Calculated properties

orthorhombic aluminum niobate in P2<sub>1</sub>2<sub>1</sub>2, biaxial ε<sub>∥</sub> = +1%, (100) plane; DFT-PBEsol; lattice constant a 4.445 Å; lattice constant b 4.986 Å; lattice constant c 5.543 Å; density 4.971 g/cm³; mean distance to the nearest neighbour 1.923 Å; shortest distance from Al to its first shell of neighbours 1.881 Å